DFT results

At the scalar-relativistic r²SCAN level, a pair of neutral Cr and As atoms in vacuum (lowest-lying state found, taken as positive with the positive pole at As) shows a dipole moment at a separation of 2 Å of -3.54 D and a dipole moment at a separation of 2.2 Å of -3.75 D.